Crystal & Symmetry & System & Theory & Remark & Result \\
\hline
TaPd6Te & No. 123 & neutral vacancy on the Pd sublattice (V_Pd) (next to 8 Pd and 4 Te), supercell size: 32 atoms & PBEsol & - & density of electronic states g(E) within roughly 0.4 eV on either side of the Fermi level 0.542 states/eV per atom \\
cubic inverse perovskite Ca3GeO & - & Si replacing O (Si_O), site fraction 1/8 & r2SCAN & - & lattice parameter a 4.802 Å; mean distance between the dopant and its 6 nearest neighbours 2.585 Å; relative change in volume per atom 6.354 % \\
Cu2FeAlO4 (11-20) surface & No. 164 & 7.0-Å-thick slab & r2SCAN+rVV10 & - & calculated energy gap 0.36 eV \\
pyrite-type magnesium dioxide & - & Ru replacing Mg (Ru_Mg), site fraction 1/8 & PET-OMat-S (machine-learned potential) & - & ΔE_sub 4.02 eV \\
Sn3C2Si7 & Cm & - & r2SCAN & doubtful: it includes the strain energy of another functional's geometry & formation energy from the elements 0.28 eV atom⁻¹ \\
Ti5Sn3 & No. 193 & Pb replacing Sn (Pb_Sn), site fraction 1/12 & PET-OMat-S (machine-learned potential) & - & ΔE_sub 0.91 eV \\
Nb6VPt & No. 139 & neutral vacancy on the vanadium sublattice (v_V), 32 atoms per supercell, pure elements as reference & r2SCAN+SOC & doubtful: it includes the strain energy of another functional's geometry & formation energy E_f 1.79 eV \\
CsHO & Pnma & (010) surface, 8.6 Å film & HISS & - & calculated minimum direct energy gap 4.259 eV \\
NaPdTl2F6 & I4/mmm & (100) surface, 8.9 Å film & PBEsol & - & specific surface energy 0.30 J m⁻² \\
L12-ordered Fe3Pt & - & Cu replacing Fe (Cu_Fe), site fraction 1/24 & PBEsol & - & ΔE_sub -0.03 eV \\
Li2PtAl (110) surface & No. 216 & 12.7-Å-thick slab & HSE12s & - & WF 3.87 eV \\
PdAu2Ag5 & Pbam & neutral Pd-on-Au antisite, 32-atom cell & LDA & - & density of electronic states g(E) within roughly 0.4 eV on either side of the Fermi level 0.296 states/eV per atom \\
ordered Sn0.4Ge0.3Si0.3 & No. 8 & Bi replacing Ge (Bi_Ge) (site 1 of 3), site fraction 1/9 & r2SCAN & doubtful: it includes the strain energy of another functional's geometry & ΔE_sub 0.71 eV \\
BaPdSiGe2 (100) surface & No. 107 & 4.5-Å-thick slab & HSE06 & - & WF 3.53 eV \\
MgMnBi2S4Br2 (110) surface & No. 12 & 11.1-Å-thick slab & PET-OMat-S (machine-learned potential) & not the ground state & specific surface energy 0.28 J m⁻² \\
Hf2TaNb3C6 & P-3m1 & neutral C vacancy (next to 6 Nb), 48-atom cell & r2SCAN+SOC & - & density of electronic states g(E) within roughly 0.4 eV on either side of the Fermi level 0.294 states/eV per atom \\